anatase TiO2 [I4_1/amd], (001) plane strained biaxially by -1%
functional: r2SCAN+D3(BJ)
strain energy: 2.190 meV/atom
average in-plane stress (σ_xx + σ_yy)/2 (tensile > 0): -3.054 GPa

WZ InP, +2% [0001] uniaxial strain
functional: r²SCAN
strain energy: 3.793 meV/atom
uniaxial stress (tension positive): 2.364 GPa

tetragonal Ni3Cu2Al5 [P4/mmm], +3% [110] uniaxial strain
functional: PET-OMat-S (machine-learned potential)
strain energy: 5.469 meV/atom
uniaxial stress (tension positive): 4.697 GPa

trigonal YOF, (0001) plane strained biaxially by +1.2%
functional: PET-MAD-S 1.6 (machine-learned potential)
strain energy: 2.660 meV/atom
average in-plane stress (σ_xx + σ_yy)/2 (tensile > 0): 2.649 GPa

orthorhombic NiWMo2 [Cmm2], -0.8% [100] uniaxial strain
functional: EAM (force field)
remark: doubtful: it relaxed to a cell whose proportions differ from the given one's by over 8%
strain energy: 0.863 meV/atom
uniaxial stress (tension positive): -2.305 GPa

stannite-type Cu2HgGeS4, (001) plane strained biaxially by +1%
functional: SevenNet-0 (machine-learned potential)
strain energy: 0.859 meV/atom
average in-plane stress (σ_xx + σ_yy)/2 (tensile > 0): 0.669 GPa

PtFe [R-3m], -2% biaxial strain in the (0001) plane
functional: r²SCAN
remark: not the ground state; doubtful: it includes the strain energy of another functional's geometry
strain energy: 46.78 meV/atom

tetragonal LiAgSe [P4/nmm], under biaxial strain of +2% in the (001) plane, other dimensions fixed
functional: PBEsol
strain energy: 4.822 meV/atom
average in-plane stress (σ_xx + σ_yy)/2 (tensile > 0): 2.212 GPa

rhombohedral Zn5S2Se2Te [R3m], (10-10) plane strained biaxially by +0.8%
functional: PET-MAD-S 1.6 (machine-learned potential)
strain energy: 1.057 meV/atom
average in-plane stress (σ_xx + σ_yy)/2 (tensile > 0): 0.924 GPa

MgZnO2 [P3m1], +1% uniaxial strain along [0001]
functional: PBE
strain energy: 0.428 meV/atom
uniaxial stress (tension positive): 1.086 GPa

W2N [P-31m], +2% biaxial strain in the (0001) plane, other dimensions held
functional: optB88-vdW
strain energy: 20.07 meV/atom
average in-plane stress (σ_xx + σ_yy)/2 (tensile > 0): 12.09 GPa

HfMo3N4 [P2/m], -3% biaxial strain in the (001) plane, other dimensions held
functional: MACE-MPA-0 (machine-learned potential)
strain energy: 49.47 meV/atom
average in-plane stress (σ_xx + σ_yy)/2 (tensile > 0): -27.29 GPa

rhombohedral Sn3SiGe4 [R3], (0001) plane strained biaxially by +1%
functional: MACE-MPA-0 (machine-learned potential)
strain energy: 1.084 meV/atom
average in-plane stress (σ_xx + σ_yy)/2 (tensile > 0): 0.683 GPa

monoclinic W4Se5S3 [Cm], under biaxial strain of -3.6% in the (100) plane, other dimensions fixed
functional: GFN1-xTB (tight binding)
strain energy: 34.82 meV/atom
average in-plane stress (σ_xx + σ_yy)/2 (tensile > 0): -9.242 GPa

β-Si3N4, (0001) plane strained biaxially by -2.4%
functional: RPBE
remark: doubtful: it includes the strain energy of another functional's geometry
strain energy: 37.17 meV/atom

hexagonal TaNbVN3 [P-6], (11-20) plane strained biaxially by +2%
functional: PET-OMat-S (machine-learned potential)
strain energy: 12.57 meV/atom
average in-plane stress (σ_xx + σ_yy)/2 (tensile > 0): 9.076 GPa

trigonal Ga3PAs2 [P3m1], shear strain of +1.12% between the [1-100] and [0001] directions
functional: PBEsol
strain energy: 0.360 meV/atom
τ: 0.466 GPa

trigonal Sn3S2Se [P-3m1], +1% axial strain along [11-20] at fixed cross-section
functional: PET-MAD-S 1.6 (machine-learned potential)
strain energy: 0.740 meV/atom
uniaxial stress (tension positive): 0.894 GPa

monoclinic Ta2W3N5 [Cm], under biaxial strain of +3% in the (010) plane, other dimensions fixed
functional: MACE-MPA-0 (machine-learned potential)
strain energy: 41.86 meV/atom
average in-plane stress (σ_xx + σ_yy)/2 (tensile > 0): 19.37 GPa

monoclinic SnGe3Si2N8 [Pm], (010) plane strained biaxially by -0.5%
functional: PBE
strain energy: 0.856 meV/atom
average in-plane stress (σ_xx + σ_yy)/2 (tensile > 0): -1.949 GPa

orthorhombic Ba3SrSn4O12 [Pmm2], +2.4% axial strain along [100] at fixed cross-section
functional: MACE-MPA-0 (machine-learned potential)
strain energy: 5.944 meV/atom
uniaxial stress (tension positive): 5.358 GPa

triclinic SnGeSi2O8 [P1], (001) plane strained biaxially by +1.5%
functional: r²SCAN
strain energy: 1.622 meV/atom
average in-plane stress (σ_xx + σ_yy)/2 (tensile > 0): 1.347 GPa

orthorhombic Ta2VC3 [Immm], (001) plane strained biaxially by -2.4%
functional: MACE-MPA-0 (machine-learned potential)
strain energy: 24.64 meV/atom
average in-plane stress (σ_xx + σ_yy)/2 (tensile > 0): -16.05 GPa

monoclinic ZrCl4 [P2/c], (001) plane strained biaxially by -1.2%
functional: PBE+D3(BJ)
strain energy: 0.863 meV/atom
average in-plane stress (σ_xx + σ_yy)/2 (tensile > 0): -0.281 GPa